Q: What does GGA-PBE give for Ru₆CoNiSi₄ (Pm, monoclinic)?
A: The mean Co-site bond distance (CN = 13) is 2.649 angstrom.